DFT results

a-HfO₂ with F coverage of 6.7 nm⁻², surface Hf atom (bonded to 6 O, and to F of the adsorbate; 3.7 Å below the adsorbate-free surface's top heavy atom) beside intact adsorbed WF6, coverage 0.84 per nm²
functional: PBEsol ΔSCF on r²SCAN+rVV10 geometries
remark: its lab check passed, but had no case like this; one small patch, and a learned potential made the glass; the surface is metastable, as it has a lower form; its calibration, in a metal, may not carry over; a bond of the surface opens; less sure for a transition metal in a compound
Hf 4f7/2 binding energy (referenced to the vacuum level of the adsorbate-free surface, calibrated to one measured line): 21.89 eV